orthorhombic cadmium diphosphide, substitutional Fe on the Cd site (Fe(Cd)), Fe doping level: 12.5%
functional: PBEsol
net spin moment of the cell: 4 μB
largest spin moment on one atom: 2.859 μB

Rb3KZn2Ge2 [Pm], Sr substituting for Rb (site 3 of 3), 1 in 12
functional: r²SCAN
remark: doubtful
net spin moment of the cell: 0.254 μB
largest spin moment on one atom: 0.016 μB

Ba3W2O9 [R-3c], Rb substituting for Ba, 1 in 6
functional: r²SCAN
net spin moment of the cell: 1 μB
largest spin moment on one atom: 0.670 μB

CoTeMoO6, neutral Co vacancy in a sheet, 36-atom cell
functional: PBEsol
remark: not the ground state
net spin moment of the cell: 11 μB
largest spin moment on one atom: 2.774 μB

monoclinic SbTeBr [C2/m, #12], substitutional Bi on the Te site (Bi(Te)), 1 out of 12
functional: r²SCAN+D3(BJ)-ATM
remark: doubtful: the moment doesn't fit the electron count, so bands are partly filled on this k-mesh
net spin moment of the cell: 0.611 μB
largest spin moment on one atom: 0.106 μB

monoclinic BaH2O7Br2 [C2/c, #15], neutral Br monovacancy (V(Br)), 24-atom supercell
functional: r²SCAN
net spin moment of the cell: 1 μB
largest spin moment on one atom: 0.333 μB

monoclinic Mg2Ni3O8 [C2/m, #12], substitutional Co on the Ni site (Co(Ni)) (site 1 of 2), 1 out of 6
functional: vdW-DF-C09
net spin moment of the cell: 0.991 μB
largest spin moment on one atom: 0.641 μB

tetragonal Rb2KNbO4 [I-42m, #121], substitutional Ca on the K site (Ca(K)), 1 out of 4
functional: r²SCAN+rVV10
remark: doubtful
net spin moment of the cell: 0.185 μB
largest spin moment on one atom: 0.021 μB

wurtzite ZnS [P63mc], Cr substituting for Zn, 25% Cr
functional: PBEsol
net spin moment of the cell: 4 μB
largest spin moment on one atom: 3.342 μB

tetragonal tristrontium silicate [P4/ncc, #130], substitutional Ir on the Sr site (Ir(Sr)) (6-fold site), 1 out of 12
functional: r²SCAN
net spin moment of the cell: 1 μB

CsAgCl2 [P4/nmm], neutral Ag vacancy, 32-atom cell
functional: HSE06
remark: doubtful
net spin moment of the cell: 1 μB

hexagonal TiMoSSe3 [P-6m2, #187], substitutional vanadium on the Ti site, 1 out of 6
functional: HSE06+D3(BJ)
net spin moment of the cell: 1.095 μB
largest spin moment on one atom: 1.143 μB

tetragonal TiPbO4 [I4_1md, #109], neutral Ti monovacancy (V(Ti)), 24-atom supercell
functional: SOGGA
remark: doubtful: the cell's symmetry or starting geometry may have kept it from a lower structure
net spin moment of the cell: 4 μB

2H-ScCuO2, substitutional P on the O site (P(O)), 1 out of 16
functional: r²SCAN
net spin moment of the cell: 1 μB
largest spin moment on one atom: 0.216 μB

triclinic NaTePO5 [P-1, #2], substitutional N on the O site (N(O)) (site 5 of 5), 1 out of 20
functional: r²SCAN
net spin moment of the cell: 1 μB
largest spin moment on one atom: 0.502 μB

monoclinic tungsten trioxide [P2_1/c, #14], substitutional Na on the W site (Na(W)) (site 2 of 2), 1 out of 8
functional: TASK
net spin moment of the cell: 3 μB
largest spin moment on one atom: 1.184 μB

K2CuIrH6 [P-3m1], neutral Cu vacancy, 60-atom cell
functional: PBEsol
net spin moment of the cell: 1 μB
largest spin moment on one atom: 0.254 μB

rhombohedral strontium hafnate [R-3c, #167], neutral Hf monovacancy (V(Hf)), 30-atom supercell
functional: PBEsol
net spin moment of the cell: 4 μB

monoclinic Na2Li2NpO5 [Cm, #8], substitutional Pb on the Na site (Pb(Na)) (site 1 of 2), 1 out of 8
functional: MS1
net spin moment of the cell: 5 μB
largest spin moment on one atom: 1.465 μB

cubic Fr2AgInCl6 [Fm-3m, #225], substitutional O on the Cl site (O(Cl)), 1 out of 24
functional: PBEsol
remark: doubtful: the moment doesn't fit the electron count, so bands are partly filled on this k-mesh
net spin moment of the cell: 0.550 μB
largest spin moment on one atom: 0.320 μB

triclinic Cu2HgBr3I [P1, #1], substitutional Se on the I site (Se(I)), 1 out of 5
functional: WC
remark: doubtful: the moment doesn't fit the electron count, so bands are partly filled on this k-mesh
net spin moment of the cell: 0.530 μB
largest spin moment on one atom: 0.109 μB

ICl [Cm], S substituting for Cl (2-fold site), 1 in 16
functional: r²SCAN
net spin moment of the cell: 1 μB
largest spin moment on one atom: 0.416 μB

Sr2AlNbO6 [Fm-3m], Ga substituting for Nb, 1 in 4
functional: PBEsol
remark: doubtful: the moment doesn't fit the electron count, so bands are partly filled on this k-mesh
net spin moment of the cell: 1.257 μB
largest spin moment on one atom: 0.102 μB

tetragonal TiAu3Zn2 [P4/mmm, #123], substitutional Mg on the Zn site (Mg(Zn)), 1 out of 8
functional: PBEsol
remark: doubtful
net spin moment of the cell: 3.078 μB